DFT results

DFT (r2SCAN) predicts that half-Heusler TaPtGa has an isotropic shear modulus μ (Hill approximation) of 77.96 GPa, a Hill Young's modulus E_H of 206.3 GPa, a c11 of 263.1 GPa, a c12 of 159.6 GPa and a c44 of 102.6 GPa.
DD-r2SCANH gives K2SCl6 (Fm-3m) a calculated band gap E_g of 3.5 eV.
DFT (r2SCAN) gives Ti2TaSn (Cmcm) an E_form of -0.3 eV per atom.
PET-OMat-S (machine-learned potential) predicts that kesterite-type copper zinc tin selenide (-0.5% isotropic strain within the (100) plane) has a softest optical mode frequency at q = 0 (negative if unstable) of 56.50 cm^-1.
hybrid DFT (HSE06) predicts that LaHfAu2Ga2 (P-6m2) (remark: doubtful: it includes the strain energy of another functional's geometry) has an E_form of -0.7 eV per atom.
hybrid DFT (HSE06) gives ordered Ge0.25Si0.75 (R3m) ((0001) plane strained biaxially by +1.6%, remaining dimensions unchanged) a calculated smallest valence-to-conduction band gap at the same k-point of 1.510 eV.
M06 gives lithium zinc orthophosphate (LiZnPO4) (I-4) a calculated band gap E_g of 6.8 eV.
GAM predicts that AgBSe2 (C2/m) has a cell volume per atom of 23 Å3/atom.